When BaSrSnTe3 in C2 is calculated with Hartree-Fock (remark: doubtful: it includes the strain energy of another functional's geometry), the energy of mixing from Ba2SnTe3 and Sr2SnTe3 in the C2/c structure is 10.60 meV/atom.